1. Sc₂AlN₃ (scandium aluminum nitride), slab model of the (100) surface, slab thickness ca. 11 Å, Miller indices {211} in the underlying cubic lattice, Ga substitution at the outermost Sc positions: DFT-LDA (remark: doubtful) workfunction 5.06 eV
2. CsKUBr₆ (cesium potassium uranium bromide) [F4̄3m]: r2SCAN meta-GGA cell volume per atom 37.6 Å³ per atom
3. YPd₄Ga₈ intermetallic [C2/m], neutral Pd vacancy (VPd), 26-atom cell, μi = μi(pure element): MACE-MPA-0 (machine-learned potential) energy of formation 1.23 eV
4. Ta₃W intermetallic [R3̄m], neutral Ta antisite on the W site (TaW), periodic cell with 32 atoms: r2SCAN meta-GGA DOS near EF (about ±0.4 eV) 1.019 states/eV per atom